Computed values

According to r²SCAN+U, V3ZrO9 (Cc, #9) has a mass density of 3.58 g/cm^3 and an E_hull (compound itself excluded from the hull) of 90 meV/atom.